{"formula": "Nb4CAs2", "sg": "Pbam, No. 55", "xc": "DFT-r2SCAN", "44 component of the elastic stiffness tensor in Voigt notation [GPa]": 89.3, "55 component of the elastic stiffness tensor in Voigt notation [GPa]": 142, "66 component of the elastic stiffness tensor in Voigt notation [GPa]": 115}
{"formula": "Ag2In4Ga", "sg": "C2/m, No. 12", "xc": "DFT-r2SCAN", "46 component of the elastic stiffness tensor in Voigt notation [GPa]": 3.8}
{"formula": "silicon(IV) sulfide", "sg": "P21/c, No. 14", "xc": "r2SCAN+rVV10", "44 component of the elastic stiffness tensor in Voigt notation [GPa]": 26.8, "55 component of the elastic stiffness tensor in Voigt notation [GPa]": 7.7, "66 component of the elastic stiffness tensor in Voigt notation [GPa]": 11.0, "15 component of the elastic stiffness tensor in Voigt notation [GPa]": 3.9, "25 component of the elastic stiffness tensor in Voigt notation [GPa]": -5.4, "35 component of the elastic stiffness tensor in Voigt notation [GPa]": -12.1}
{"formula": "La4Cu2O", "sg": "I4/mmm, No. 139", "xc": "DFT-r2SCAN", "11 component of the elastic stiffness tensor in Voigt notation [GPa]": 99.8, "12 component of the elastic stiffness tensor in Voigt notation [GPa]": 37.2, "13 component of the elastic stiffness tensor in Voigt notation [GPa]": 49.3, "33 component of the elastic stiffness tensor in Voigt notation [GPa]": 97.3, "44 component of the elastic stiffness tensor in Voigt notation [GPa]": 16.9, "66 component of the elastic stiffness tensor in Voigt notation [GPa]": 28.5}
{"formula": "TiNbP", "sg": "Pnma, No. 62", "xc": "DFT-r2SCAN", "11 component of the elastic stiffness tensor in Voigt notation [GPa]": 359, "12 component of the elastic stiffness tensor in Voigt notation [GPa]": 142, "13 component of the elastic stiffness tensor in Voigt notation [GPa]": 87.3, "22 component of the elastic stiffness tensor in Voigt notation [GPa]": 319, "23 component of the elastic stiffness tensor in Voigt notation [GPa]": 122, "33 component of the elastic stiffness tensor in Voigt notation [GPa]": 352}
{"formula": "Ru4Al13", "sg": "C2/m", "xc": "DFT-r2SCAN", "46 component of the elastic stiffness tensor in Voigt notation [GPa]": 2.5}
{"formula": "NiCoMnS3", "sg": "P21/m, No. 11", "xc": "r2SCAN+rVV10", "44 component of the elastic stiffness tensor in Voigt notation [GPa]": 36.6, "55 component of the elastic stiffness tensor in Voigt notation [GPa]": 27.6, "66 component of the elastic stiffness tensor in Voigt notation [GPa]": 21.0, "15 component of the elastic stiffness tensor in Voigt notation [GPa]": 6.7, "25 component of the elastic stiffness tensor in Voigt notation [GPa]": 5.0, "35 component of the elastic stiffness tensor in Voigt notation [GPa]": 29.4}
{"formula": "Na3Cr(PO4)2", "sg": "C2/m, No. 12", "xc": "r2SCAN+U", "44 component of the elastic stiffness tensor in Voigt notation [GPa]": 37.4, "55 component of the elastic stiffness tensor in Voigt notation [GPa]": 53.2, "66 component of the elastic stiffness tensor in Voigt notation [GPa]": 58.5, "15 component of the elastic stiffness tensor in Voigt notation [GPa]": 1.1, "25 component of the elastic stiffness tensor in Voigt notation [GPa]": 17.6, "35 component of the elastic stiffness tensor in Voigt notation [GPa]": 6.3}
{"formula": "Ag2FeGeSe4", "sg": "Pmn21", "xc": "DFT-r2SCAN", "44 component of the elastic stiffness tensor in Voigt notation [GPa]": 13.3, "55 component of the elastic stiffness tensor in Voigt notation [GPa]": 12.8, "66 component of the elastic stiffness tensor in Voigt notation [GPa]": 11.4}
{"formula": "Pd3Bi2S2", "sg": "I213, No. 199", "xc": "DFT-r2SCAN", "11 component of the elastic stiffness tensor in Voigt notation [GPa]": 99.4, "12 component of the elastic stiffness tensor in Voigt notation [GPa]": 58.8, "44 component of the elastic stiffness tensor in Voigt notation [GPa]": 12.5}
{"formula": "Sr3InO", "sg": "C2/c, No. 15", "xc": "r2SCAN+rVV10", "46 component of the elastic stiffness tensor in Voigt notation [GPa]": 4.4}
{"formula": "La4Ni3Ge8", "sg": "Pmm2, No. 25", "xc": "DFT-r2SCAN", "44 component of the elastic stiffness tensor in Voigt notation [GPa]": 56.0, "55 component of the elastic stiffness tensor in Voigt notation [GPa]": 62.7, "66 component of the elastic stiffness tensor in Voigt notation [GPa]": 51.5}